Simulation summary

A F dopant on an O site paired with a Sc dopant on a Hf site in monoclinic HfO₂ (P2₁/c) (charge +1, spin 1/2, on the O site with 3 Hf at a mean 2.08 Å, about C1 symmetry) was studied in DD-PBE0 on HSE06 geometries, where its integrated spin density summed over all F sites equals 0.01 electrons, its integrated spin density summed over all Hf sites equals -0.03 electrons, its integrated spin density summed over all O sites equals 1.03 electrons and its integrated spin density summed over all Sc sites equals -0.01 electrons.